First-principles data

Formula & Case & Theory & Remark & ⁷¹Ga quadrupolar coupling constant C_Q [MHz] & Asymmetry parameter η of the electric field gradient tensor \\
\hline
amorphous ternary oxide containing gallium and zinc in a mole ratio of 1 to 2 & Ga atom (with a share of the trapped electrons; neighbours O at 1.88, 1.90 and 1.97 Å; nearest metal Zn at 2.39 Å; 3.44 Å from the defect) at an O vacancy holding one H (charge -1; as H on metal; the missing O was bonded to 2 Ga and 2 Zn; nearest metals Ga at 1.8 Å, Zn at 2.6 Å, Zn at 2.8 Å, Zn at 3.3 Å and Zn at 3.4 Å) & r2SCAN & such values missed their lab check; a learned potential made the glass; metals trap two of the electrons, and in HSE06 such forms are almost never as stable as charge +1; includes a lasting rearrangement of the glass & -24.2 & 0.63 \\
amorphous ternary oxide containing indium and gallium in a mole ratio of 1 to 1 & Ga atom (bonded to 4 O; 2.77 Å from the defect) at interstitial H (charge +1; as a hydroxyl; nearest metals Ga at 2.5 Å, Ga at 2.7 Å, In at 2.7 Å, In at 2.7 Å and Ga at 2.8 Å) & r2SCAN & such values missed their lab check; a learned potential made the glass & -11.1 & 0.73 \\